Computed values

MgAgAlSe$_3$ [No. 8] by HSE06 hybrid DFT → average electron effective mass 0.19 m_e
Ba$_3$Sn$_2$GeF$_{18}$ [No. 155] by vdW-DF2 → average electron effective mass 0.71 m_e
CdPb$_4$S$_5$ [No. 139] by GGA-PBEsol → average electron effective mass 0.24 m_e
Cs$_2$KGaF$_6$ [No. 225], +3% uniaxial deformation along [001], cell otherwise fixed by r2SCAN meta-GGA → average electron effective mass 0.48 m_e
wolframite indium orthotantalate by GGA-PBEsol → average electron effective mass 1.02 m_e
Ba$_3$ZrTi$_2$O$_9$ [No. 38] by GGA-PBEsol → average electron effective mass 0.62 m_e
C6H9N3S2 [P21], +3% biaxial strain in the (001) plane by HSE06+D3(BJ) → average electron effective mass 1.88 m_e
MgLa2GeO6 [R-3], -1% biaxial strain in the (0001) plane by r2SCAN meta-GGA → average electron effective mass 1.45 m_e
C$_{16}$H$_{30}$Si$_2$ [No. 2], pressure: 1.5 GPa by DFT-LDA (remark: doubtful) → average electron effective mass 4.11 m_e
n = 2 Ruddlesden–Popper Sr$_3$Ti$_2$O$_7$, (110) in-plane biaxial strain of -1.5% by GGA-PBEsol → average electron effective mass 0.57 m_e
CaGaF$_5$ [No. 12] by GGA-PBEsol (remark: doubtful: it relaxed to a cell whose proportions differ from the given one's by over 8%) → average electron effective mass 0.58 m_e
Sn4GeTe5 [I4] by GGA-PBEsol (remark: doubtful: the gap is so narrow that the bands may be inverted) → average electron effective mass 0.11 m_e
C$_4$F$_6$ [No. 166], pressure: 4.5 GPa by HSE06+D3 (remark: doubtful) → average electron effective mass 3.50 m_e
Si2H7NS [Cc], +0.75% biaxial strain in the (001) plane by TASK → average electron effective mass 0.80 m_e
C$_6$Cl$_2$N$_2$S$_4$ [No. 14], +2.4% equibiaxial strain in (001), other strain components zero by r2SCAN+D3(BJ) → average electron effective mass 1.66 m_e
SiS$_2$ (silicon(IV) sulfide) [No. 182] by HSE06 hybrid DFT → average electron effective mass 0.45 m_e
SeO$_2$ (selenious anhydride) [No. 26], (010) in-plane biaxial strain of -1% by DFT-LDA → average electron effective mass 1.14 m_e
C2N4O4S3 [C2/c], at 4.5 GPa by r2SCAN+D3(BJ) → average electron effective mass 2.30 m_e
KBa$_2$BiO$_5$ [No. 71], (010) in-plane biaxial strain of -1.5% by LAK → average electron effective mass 0.74 m_e
Rb$_2$ZnHgF$_6$ [No. 225] by WC → average electron effective mass 0.42 m_e
K$_2$SI$_3$Br$_3$ [No. 42], (001) in-plane biaxial strain of +0.8% by HSE06 hybrid DFT → average electron effective mass 0.31 m_e
CsK2Au3C6 [C2/m] by r2SCAN meta-GGA → average electron effective mass 0.39 m_e
ZrRuFeSi [No. 216] by r2SCAN meta-GGA (remark: doubtful) → average electron effective mass 0.70 m_e
Ti$_3$Si$_5$C$_8$ [No. 156] by SCAN (remark: doubtful: the smearing may have much effect on the result) → average electron effective mass 1.19 m_e